Calculated properties

Within one-shot HSE06 on r2SCAN+rVV10 orbitals and geometries, a free-standing (111) slab of monoclinic (P21/c) ZrO<sub>2</sub> with 5 cation layers (with 4 NH in place of 4 O per face in a 49 Å² surface unit cell) (remark: not checked against measurements) is found to have a surface formation energy (mean of both faces, relative to the crystal and free NH3 and H2O at 0 K) of 2.63 J/m^2, a formation energy relative to bulk monoclinic P21/c and gas-phase NH<sub>3</sub> and H<sub>2</sub>O at 0 K of 812.0 meV per cation and a reaction energy relative to the bare film per O replaced by NH, with NH<sub>3</sub> consumed and H<sub>2</sub>O released (negative if favorable) of 1.072 eV.
Within one-shot HSE06 on r2SCAN+rVV10 orbitals and geometries, a t-HfO<sub>2</sub> (001) slab in vacuum (P42/nmc, 6 cation layers) (bare surfaces, 2 × 1 lateral supercell, indices for lattice parameters 3.6, 3.6 and 5.2 Å) (remark: not checked against measurements; it may have no barrier to the lower form; only metastable) is found to have a surface formation energy (mean of both faces) of 1.32 J/m^2 and an energy with respect to the bulk monoclinic (P21/c) phase of 504.5 meV per cation.
Within LDA on r2SCAN+rVV10 geometries, a free-standing (111) slab of monoclinic (P21/c) Hf<sub>0.5</sub>Zr<sub>0.5</sub>O<sub>2</sub> with 5 cation layers (alternating planes of hafnium and zirconium, uptake of 5 H<sub>2</sub>O per 49 Å² cell on each face) (remark: the same calculation in r2SCAN+rVV10 missed its lab check) is found to have a surface formation energy (mean of both faces, relative to the crystal and free H2O at 0 K) of -0.95 J/m^2 and a ΔE<sub>ads</sub> per H<sub>2</sub>O vs. the bare slab (exothermic if negative) of -1.547 eV.